Computed values

the gas-phase reaction ZnCl(Me-amd) → Zn(Me-amd) + Cl, Me-amd: N,N'-dimethylacetamidinato; ωB97M(2)//PBE0-D3(BJ); bond dissociation enthalpy, ΔH_298: 453.6 kJ/mol